{"compound": "marcasite-type ruthenium diphosphide", "space_group": "No. 58", "method": "DFT (r2SCAN)", "rms displacement of Ru along the a axis at 298 K [Å]": 0.048, "rms vibrational amplitude of Ru in the b direction at 298 K [Å]": 0.047, "u_rms,∥c(Ru, 298 K) [Å]": 0.045, "rms displacement of P along the a axis at 298 K [Å]": 0.054, "rms vibrational amplitude of P in the b direction at 298 K [Å]": 0.056, "u_rms,∥c(P, 298 K) [Å]": 0.062}
{"compound": "S1 Se1 Si1", "space_group": "No. 14", "system": "holes", "method": "r²SCAN + spin-orbit coupling", "maximum power factor divided by relaxation time at 300 K [×10¹⁰ W/(m K² s)]": 21, "maximum power factor divided by relaxation time at 600 K [×10¹⁰ W/(m K² s)]": 26, "maximum power factor divided by relaxation time at 900 K [×10¹⁰ W/(m K² s)]": 27}
{"compound": "indium(III) antimonide-I", "system": "holes", "method": "HSE06 + spin-orbit coupling", "Seebeck coefficient at 900 K and a carrier concentration of 1e+18 cm⁻³ [μV K⁻¹]": -58, "Seebeck coefficient at 900 K and a carrier concentration of 1e+19 cm⁻³ [μV K⁻¹]": 198, "Seebeck coefficient at 900 K and a carrier concentration of 1e+20 cm⁻³ [μV K⁻¹]": 175}
{"compound": "Cu3 F7 Na1", "space_group": "No. 15", "method": "DFT (r2SCAN)", "mean force-constant self-term for Na [N/m]": 38, "mean force-constant self-term for Cu [N/m]": 253, "mean force-constant self-term for F [N/m]": 120}
{"compound": "F7 Sn1 Y1", "space_group": "No. 4", "method": "hybrid DFT (HSE06)", "ε_inf": 2.09, "n": 1.45, "birefringence": 0.010, "sub-gap reflectivity R": 0.033, "α_e [Å³ per formula unit]": 8.56}
{"compound": "Cs2SiSe4", "space_group": "C2/m", "method": "r²SCAN+rVV10", "vibrational Helmholtz free energy at 50 K [meV/atom]": 24, "vibrational Helmholtz free energy at 100 K [meV/atom]": 16, "vibrational Helmholtz free energy at 200 K [meV/atom]": -13, "vibrational Helmholtz free energy at 298 K [meV/atom]": -54, "vibrational Helmholtz free energy at 600 K [meV/atom]": -220, "vibrational Helmholtz free energy at 1000 K [meV/atom]": -501}
{"compound": "In2 Se2 Te2 Zn1", "space_group": "No. 5", "method": "r²SCAN+rVV10 and r²SCAN", "remark": "signs depend on the cell's orientation", "piezoelectric modulus d34 [pC/N]": -3.5, "piezoelectric modulus d36 [pC/N]": 2.9}
{"compound": "Ag1 Bi1 Cu2 F8", "space_group": "No. 97", "method": "DFT (r2SCAN)", "c_v at 298 K [J/g·K]": 0.443}